First-principles data

PtCuI₆ (space group No. 12) by PBEsol+DMFT => largest persistent d-electron local moment in the paramagnet 0.008 Bohr magnetons, highest instantaneous on-site magnetic moment of the d electrons 0.160 Bohr magnetons, m*/m_band 1.000
Ag₃RuMg₄ (space group No. 123) by PBEsol+DMFT => largest persistent d-electron local moment in the paramagnet 0.267 Bohr magnetons, highest instantaneous on-site magnetic moment of the d electrons 1.341 Bohr magnetons, m*/m_band 1.227
Ni₂Sr₂As₂N (space group No. 12), uniaxial [001] strain of +1% by PBEsol+DMFT => largest persistent d-electron local moment in the paramagnet 0.100 Bohr magnetons, highest instantaneous on-site magnetic moment of the d electrons 1.083 Bohr magnetons, m*/m_band 1.243
Mo₂Ba₂NO₅ (space group No. 123) by PBEsol+DMFT => largest persistent d-electron local moment in the paramagnet 0.291 Bohr magnetons, highest instantaneous on-site magnetic moment of the d electrons 1.696 Bohr magnetons, m*/m_band 1.305
Co₈Ti (space group No. 139), uniaxial [001] strain of -2.4% by PBEsol+DMFT => largest persistent d-electron local moment in the paramagnet 0.547 Bohr magnetons, highest instantaneous on-site magnetic moment of the d electrons 1.609 Bohr magnetons, m*/m_band 1.867
Ti₂TaBa₃O₉ (space group No. 164) by PBEsol+DMFT => largest persistent d-electron local moment in the paramagnet 0.202 Bohr magnetons, highest instantaneous on-site magnetic moment of the d electrons 1.246 Bohr magnetons, m*/m_band 1.336
TiCu₂S₂Te (space group No. 44) by PBEsol+DMFT => largest persistent d-electron local moment in the paramagnet 0.046 Bohr magnetons, highest instantaneous on-site magnetic moment of the d electrons 1.533 Bohr magnetons
MoCo7 (space group P-6m2) by PBEsol+DMFT => largest persistent d-electron local moment in the paramagnet 0.657 Bohr magnetons, highest instantaneous on-site magnetic moment of the d electrons 1.763 Bohr magnetons, m*/m_band 1.754
TiGa7 (space group Fm-3m), -1% biaxial strain in the (001) plane by PBEsol+DMFT => largest persistent d-electron local moment in the paramagnet 0.198 Bohr magnetons, highest instantaneous on-site magnetic moment of the d electrons 1.675 Bohr magnetons, m*/m_band 1.096
AlNiFe₂C (space group No. 123) by PBEsol+DMFT => largest persistent d-electron local moment in the paramagnet 0.757 Bohr magnetons, highest instantaneous on-site magnetic moment of the d electrons 1.841 Bohr magnetons, m*/m_band 2.119
SnCr (space group No. 198), cell parameters taken from CrGe by PBEsol+DMFT => largest persistent d-electron local moment in the paramagnet 0.816 Bohr magnetons, highest instantaneous on-site magnetic moment of the d electrons 2.113 Bohr magnetons, m*/m_band 1.888
ZnNi₂Mn (space group No. 166) by PBEsol+DMFT (remark: not the ground state) => largest persistent d-electron local moment in the paramagnet 3.512 Bohr magnetons, highest instantaneous on-site magnetic moment of the d electrons 3.658 Bohr magnetons